{"formula": "monoanion [Cd(C4H4O6)(OH)(H2O)2]⁻ in water solution", "case": "distorted octahedral, singlet, ligand bound by 2 alcohol OH and 1 carboxyl O, protonated at coordinated alcohol O ×2; ligand, in any protonation state: L-tartrate", "xc": "ωB97M-V/SMD//B3LYP-D4 with no outer waters", "Cd–O(carboxyl) Wiberg bond index": 0.11, "lowest Wiberg bond order from Cd to the ligand's alcohol OH": 0.06, "highest Wiberg bond order from Cd to the ligand's alcohol OH": 0.07, "Wiberg index W_Cd–OH": 0.26, "smallest Cd–O(water) Wiberg bond index (WBI)": 0.09, "largest Wiberg index between cadmium and any aqua ligand": 0.10}